DFT (PBEsol) predicts that ZrTaCoSi2 (space group I-4m2) has a magnetization M of 0.31 μB per atom.

mTASK predicts that RuCo3Ni3 (space group R3m) has a magnetization M of 1.28 μB per atom.

HSE06 hybrid DFT predicts that VZnGa (space group P63/mmc) (1.5 GPa) has a magnetization M of 0.76 μB per atom.

DFT-LDA gives VOF2 (space group Imm2) (spins parallel) a magnetization M of 0.25 μB per atom.